Computed values

DFT (r2SCAN) predicts that Ta2CN (R3m) has a bulk modulus of 334 GPa.
DFT-PBE predicts that Zr3GeO8 (I-42m) has a bulk modulus of 196 GPa.